First-principles data

Calculations on a Ge dangling bond with three Ge back-bonds in the near-interface region of Ge(001) covered by Al2O3 (0.7 Å into the Ge from interface 1, the upper (001) face of Ge against Al2O3, total charge +1, reaction: Ge-H + H on an anion → bare Ge + H2) with r2SCAN + harmonic transition-state theory (remark: one path at one site in one model; an end point may not be fully relaxed; the reactants have a lower arrangement; only H's modes are counted; no tunnelling; not checked against measurements) yield a KIE (k_H/k_D) of the forward reaction at 125 °C of 3.6 and a KIE (k_H/k_D) of the forward reaction at 400 °C of 2.3.

With r2SCAN + harmonic transition-state theory, we obtain for a regular In-O bond near the interface of amorphous HfO2 on amorphous InGaZn4O7 (0.7 Å into the amorphous InGaZn4O7 from interface 2, total charge 0, reaction: In-O + H2 → In-H + H-O) (remark: one path at one site in one model; only H's modes are counted; no tunnelling; not checked against measurements) a KIE (k_H/k_D) of the forward reaction at 125 °C of 2.2, a KIE (k_H/k_D) of the forward reaction at 400 °C of 2.0, a reverse H/D kinetic isotope effect at 125 °C of 3.6 and a reverse H/D kinetic isotope effect at 400 °C of 2.4.

Calculations on a Si dangling bond (backed by two Si and one Ge, a centre of the Pb family) near the interface of SiO2 on Si0.75Ge0.25(001) strained to Si (0.9 Å into the Si0.75Ge0.25 from interface 1, total charge 0, reaction: Si-H + H′2 → Si-H′ + HH′) with r2SCAN + harmonic transition-state theory (remark: one path at one site in one model; only H's modes are counted; no tunnelling; the same calculation in HSE06 missed its lab check) yield a KIE (k_H/k_D) of the forward reaction at 125 °C of 2.5, a KIE (k_H/k_D) of the forward reaction at 400 °C of 2.2, a reverse H/D kinetic isotope effect at 125 °C of 2.6 and a reverse H/D kinetic isotope effect at 400 °C of 2.2.

With r2SCAN + harmonic transition-state theory, we obtain for near-interface oxygen vacancy in a-SiO2/a-InGaZnO4 (5.9 Å into the amorphous SiO2 from interface 2, total charge +1, reaction: Si-H-Si → Si-Si + H on a nearby anion) (remark: one path at one site in one model; only H's modes are counted; no tunnelling; not checked against measurements) a KIE (k_H/k_D) of the forward reaction at 125 °C of 2.3, a KIE (k_H/k_D) of the forward reaction at 400 °C of 1.8, a reverse H/D kinetic isotope effect at 125 °C of 4.3 and a reverse H/D kinetic isotope effect at 400 °C of 2.5.

Calculations on an N vacancy near the Si3N4/polar-GaN interfaces (1.2 Å into the amorphous Si3N4 from interface 1, the Ga face, (0001), of GaN against Si3N4, total charge +1, reaction: the N vacancy + H2 → 2 H on its cations) with r2SCAN + harmonic transition-state theory (remark: one path at one site in one model; only H's modes are counted; no tunnelling; not checked against measurements) yield a KIE (k_H/k_D) of the forward reaction at 125 °C of 2.2, a KIE (k_H/k_D) of the forward reaction at 400 °C of 2.0, a reverse H/D kinetic isotope effect at 125 °C of 2.2 and a reverse H/D kinetic isotope effect at 400 °C of 1.7.

Calculations on an O vacancy near the interface of amorphous Y2O3 on amorphous SiO2 (1.3 Å into the amorphous Y2O3 from interface 1, total charge +1, reaction: H in the O vacancy → the vacancy + H on a nearby anion) with r2SCAN + harmonic transition-state theory (remark: one path at one site in one model; only H's modes are counted, with one too many at the saddle; no tunnelling; not checked against measurements) yield a KIE (k_H/k_D) of the forward reaction at 125 °C of 0.8 and a KIE (k_H/k_D) of the forward reaction at 400 °C of 0.9.

With r2SCAN + harmonic transition-state theory, we obtain for near-interface oxygen vacancy in a-Al2O3/a-InGa3Zn2O8 (2.0 Å into the amorphous Al2O3 from interface 1, total charge +1, reaction: H in the O vacancy → the vacancy + H on a nearby anion) (remark: one path at one site in one model; only H's modes are counted; no tunnelling; not checked against measurements) a KIE (k_H/k_D) of the forward reaction at 125 °C of 2.0 and a KIE (k_H/k_D) of the forward reaction at 400 °C of 1.6.

With r2SCAN + harmonic transition-state theory, we obtain for a C DB (C3≡C•, central C on a top-layer Si site) near the SiO2/4H-SiC interface (polar faces, model 4) (0.9 Å into the 4H-SiC from interface 1, the Si face, (0001), of 4H-SiC against SiO2, total charge 0, reaction: C-H + H′2 → C-H′ + HH′) (remark: one path at one site in one model; only H's modes are counted; no tunnelling; the same calculation in HSE06 missed its lab check) a KIE (k_H/k_D) of the forward reaction at 125 °C of 4.0, a KIE (k_H/k_D) of the forward reaction at 400 °C of 2.5, a reverse H/D kinetic isotope effect at 125 °C of 4.0 and a reverse H/D kinetic isotope effect at 400 °C of 2.5.

Calculations on a regular O atom near the interface of amorphous HfO2 on amorphous InGaZnO4 (5.6 Å into the amorphous HfO2 from interface 2, total charge +1, reaction: among the atoms of O-H, a step that breaks O-H and forms Zn-O, Hf-O, Hf-H and O-H) with r2SCAN + harmonic transition-state theory (remark: one path at one site in one model; a more direct path may be much lower; only H's modes are counted; no tunnelling; not checked against measurements) yield a KIE (k_H/k_D) of the forward reaction at 125 °C of 3.6, a KIE (k_H/k_D) of the forward reaction at 400 °C of 2.3, a reverse H/D kinetic isotope effect at 125 °C of 3.3 and a reverse H/D kinetic isotope effect at 400 °C of 2.2.

Calculations on an O vacancy in the near-interface region of amorphous Al2O3 on (001)-oriented bixbyite In2O3 (2.5 Å into the bixbyite In2O3 from interface 2, total charge 0, reaction: the O vacancy + H2 → 2 H on its cations) with r2SCAN + harmonic transition-state theory (remark: one path at one site in one model; only H's modes are counted; no tunnelling; not checked against measurements) yield a KIE (k_H/k_D) of the forward reaction at 125 °C of 4.1, a KIE (k_H/k_D) of the forward reaction at 400 °C of 2.6, a reverse H/D kinetic isotope effect at 125 °C of 1.9 and a reverse H/D kinetic isotope effect at 400 °C of 1.6.

Calculations on a Si dangling bond with three Si back-bonds in the near-interface region of Si(001) covered by HfO2 (0.7 Å into the Si from interface 2, the lower (001) face of Si against HfO2, total charge 0, reaction: Si-H → bare Si + H in a nearby bond) with r2SCAN + harmonic transition-state theory (remark: one path at one site in one model; only H's modes are counted; no tunnelling; the same calculation in HSE06 missed its lab check) yield a KIE (k_H/k_D) of the forward reaction at 125 °C of 1.6 and a KIE (k_H/k_D) of the forward reaction at 400 °C of 1.5.

With r2SCAN + harmonic transition-state theory, we obtain for regular Al–O bond near the interface between amorphous In3GaZn2O8 and amorphous Al2O3 on top of it (0.1 Å into the amorphous In3GaZn2O8 from interface 1, total charge 0, reaction: Al-O + H2 → Al-H + H-O) (remark: one path at one site in one model; only H's modes are counted, with one too many at the saddle; no tunnelling; not checked against measurements) a KIE (k_H/k_D) of the forward reaction at 125 °C of 0.6, a KIE (k_H/k_D) of the forward reaction at 400 °C of 0.9, a reverse H/D kinetic isotope effect at 125 °C of 0.9 and a reverse H/D kinetic isotope effect at 400 °C of 0.9.

Calculations on a regular As-As bond near the Al2O3/As-terminated GaAs(001) interface (1.0 Å into the GaAs from interface 1, the upper As-terminated (001) face of GaAs against Al2O3, total charge 0, reaction: As-As + H2O → As-OH + H-As) with r2SCAN + harmonic transition-state theory (remark: one path at one site in one model; an end point may not be fully relaxed; more than one step, with one saddle converged; only H's modes are counted, with one too many at the saddle; no tunnelling; not checked against measurements) yield a KIE (k_H/k_D) of the forward reaction at 125 °C of 2.1, a KIE (k_H/k_D) of the forward reaction at 400 °C of 1.5, a reverse H/D kinetic isotope effect at 125 °C of 1.0 and a reverse H/D kinetic isotope effect at 400 °C of 1.0.

Calculations on a near-interface Si DB (back bonds to 2 Si + 1 O) in HfO2/SiO2/Si(001) model 2 (0.5 Å into the Si from interface 1, the upper (001) face of Si against SiO2, total charge +1, reaction: Si-H + H in a bond of the channel → bare Si + H2) with r2SCAN + harmonic transition-state theory (remark: one path at one site in one model; only H's modes are counted; no tunnelling; the same calculation in HSE06 missed its lab check) yield a KIE (k_H/k_D) of the forward reaction at 125 °C of 2.2, a KIE (k_H/k_D) of the forward reaction at 400 °C of 1.7, a reverse H/D kinetic isotope effect at 125 °C of 2.2 and a reverse H/D kinetic isotope effect at 400 °C of 2.1.

With r2SCAN + harmonic transition-state theory, we obtain for an interfacial Si dangling bond (O₂Si back-bonds) at the Si(001)/SiO2 interface, structural model 2 (0.9 Å into the amorphous SiO2 from interface 1, total charge +1, reaction: Si-H + H in a bond of the channel → bare Si + H2) (remark: one path at one site in one model; the bonds that change differ from those named; only H's modes are counted; no tunnelling; the same calculation in HSE06 missed its lab check) a KIE (k_H/k_D) of the forward reaction at 125 °C of 2.9 and a KIE (k_H/k_D) of the forward reaction at 400 °C of 2.0.

With r2SCAN + harmonic transition-state theory, we obtain for near-interface oxygen vacancy in a-HfO2/a-Al2O3 (0.9 Å into the amorphous HfO2 from interface 1, total charge 0, reaction: among the atoms of the O vacancy + H2, a step that breaks Hf-H, Hf-H and Al-H and forms Hf-H, Hf-H and Al-H) (remark: one path at one site in one model; a more direct path may be much lower; only H's modes are counted; no tunnelling; not checked against measurements) a KIE (k_H/k_D) of the forward reaction at 125 °C of 0.7, a KIE (k_H/k_D) of the forward reaction at 400 °C of 0.9, a reverse H/D kinetic isotope effect at 125 °C of 0.7 and a reverse H/D kinetic isotope effect at 400 °C of 0.9.

Calculations on a Si dangling bond (backed by three Si, a model of the Pb1 centre) near the interface of Si(001)/Si4O5N2 interface (1.0 Å into the Si from interface 2, total charge 0, reaction: Si-H + H′2 → Si-H′ + HH′) with r2SCAN + harmonic transition-state theory (remark: one path at one site in one model; an end point may not be fully relaxed; only H's modes are counted; no tunnelling; the same calculation in HSE06 missed its lab check) yield a KIE (k_H/k_D) of the forward reaction at 125 °C of 3.3, a KIE (k_H/k_D) of the forward reaction at 400 °C of 2.3, a reverse H/D kinetic isotope effect at 125 °C of 3.3 and a reverse H/D kinetic isotope effect at 400 °C of 2.3.

Calculations on near-interface oxygen vacancy in a-ZrO2/a-SiO2 (0.3 Å into the amorphous ZrO2 from interface 1, total charge +2, reaction: H in the O vacancy + H on a nearby anion → the vacancy + H2) with r2SCAN + harmonic transition-state theory (remark: one path at one site in one model; the reactants have a lower arrangement; only H's modes are counted; no tunnelling; not checked against measurements) yield a KIE (k_H/k_D) of the forward reaction at 125 °C of 4.0 and a KIE (k_H/k_D) of the forward reaction at 400 °C of 2.5.

Calculations on an O vacancy near the interface of amorphous HfO2 on monolayer MoS2 (6.1 Å into the amorphous HfO2 from interface 1, total charge +1, reaction: H in the O vacancy → the vacancy + H on a nearby anion) with r2SCAN+rVV10 + harmonic transition-state theory (remark: one path at one site in one model; only H's modes are counted, with one too many at the saddle; no tunnelling; not checked against measurements) yield a KIE (k_H/k_D) of the forward reaction at 125 °C of 1.1, a KIE (k_H/k_D) of the forward reaction at 400 °C of 1.0, a reverse H/D kinetic isotope effect at 125 °C of 2.7 and a reverse H/D kinetic isotope effect at 400 °C of 1.7.

Calculations on near-interface oxygen vacancy in a-HfO2/a-In3GaZn2O8 (6.3 Å into the amorphous In3GaZn2O8 from interface 2, total charge 0, reaction: the O vacancy + H2 → 2 H on its cations) with r2SCAN + harmonic transition-state theory (remark: one path at one site in one model; may include a change elsewhere in the stack; only H's modes are counted; no tunnelling; not checked against measurements) yield a KIE (k_H/k_D) of the forward reaction at 125 °C of 2.7, a KIE (k_H/k_D) of the forward reaction at 400 °C of 2.2, a reverse H/D kinetic isotope effect at 125 °C of 1.8 and a reverse H/D kinetic isotope effect at 400 °C of 1.6.

With r2SCAN + harmonic transition-state theory, we obtain for near-interface oxygen vacancy in a-Al2O3/a-SiO2 (2.1 Å into the amorphous Al2O3 from interface 1, total charge +1, reaction: H in the O vacancy → the vacancy + H on a nearby anion) (remark: one path at one site in one model; only H's modes are counted; no tunnelling; not checked against measurements) a KIE (k_H/k_D) of the forward reaction at 125 °C of 1.9 and a KIE (k_H/k_D) of the forward reaction at 400 °C of 1.6.

With r2SCAN + harmonic transition-state theory, we obtain for an N dangling bond bonded to two Si, close to the interface of Si2N2O on (001) Si (0.9 Å into the amorphous Si2N2O from interface 1, total charge 0, reaction: N-H → bare N + H in a nearby bond) (remark: one path at one site in one model; the bonds that change differ from those named; only H's modes are counted; no tunnelling; not checked against measurements) a KIE (k_H/k_D) of the forward reaction at 125 °C of 3.9, a KIE (k_H/k_D) of the forward reaction at 400 °C of 2.4, a reverse H/D kinetic isotope effect at 125 °C of 1.9 and a reverse H/D kinetic isotope effect at 400 °C of 1.6.

Calculations on an unsaturated Si bond (backing atoms Ge, Ge, Si) in the vicinity of the boundary between HfO2/SiO2 and Si0.75Ge0.25(001) constrained to the Si in-plane lattice parameter (0.6 Å into the Si0.75Ge0.25 from interface 4, the lower (001) face of Si0.75Ge0.25 against SiO2, total charge 0, reaction: Si• + NH3 → Si-NH2 + H) with r2SCAN + harmonic transition-state theory (remark: one path at one site in one model; the bonds that change differ from those named; the released atom ends up bonded, not free; only H's modes are counted; no tunnelling; not checked against measurements) yield a KIE (k_H/k_D) of the forward reaction at 125 °C of 7.1, a KIE (k_H/k_D) of the forward reaction at 400 °C of 3.1, a reverse H/D kinetic isotope effect at 125 °C of 1.9 and a reverse H/D kinetic isotope effect at 400 °C of 1.6.

With r2SCAN + harmonic transition-state theory, we obtain for a Si dangling bond (backed by two O and one Ge) near the interface of SiO2 on Ge(001) (1.1 Å into the amorphous SiO2 from interface 2, total charge +1, reaction: Si-H + H in a bond of the channel → bare Si + H2) (remark: one path at one site in one model; the bonds that change differ from those named; more than one step, with one saddle converged; only H's modes are counted; no tunnelling; the same calculation in HSE06 missed its lab check) a KIE (k_H/k_D) of the forward reaction at 125 °C of 2.7, a KIE (k_H/k_D) of the forward reaction at 400 °C of 1.9, a reverse H/D kinetic isotope effect at 125 °C of 3.4 and a reverse H/D kinetic isotope effect at 400 °C of 2.6.